CrMn2AlB4 [Pmmm] | r2SCAN | Debye temperature Θ_D from the average sound velocity 943.4 K
LaRuRhPt3 [Imma] | PBEsol | Debye temperature Θ_D from the average sound velocity 312.1 K
Mg3HgSe4 [Pmm2], on the lattice of Cd3HgSe4 | PBEsol | Debye temperature Θ_D from the average sound velocity 209.7 K
ReCu2Zn [P4/mmm] | PBEsol | Debye temperature Θ_D from the average sound velocity 313.1 K